When KClF2 [R-3m] is calculated with r2SCAN+D4 (remark: doubtful), the harmonic average of the effective mass of holes over crystal directions is 3.297 m_e. We ran HISS on the Pd-Sn compound Pd2Sn3 [P-3m1] (at the lattice parameters of Pd2Ga3) and found that its calculated energy gap is 0.0 eV. We ran DFT-PBEsol on Bi2O2S [Pnnm] (at 4 GPa) and found that its highest phonon frequency at q = 0 for the cell used in the calculation is 536.5 1/cm. When Ge3Sn6C [R3m] (at a pressure of 1.5 GPa) is calculated with HSEsol, the calculated energy gap is 0.0 eV.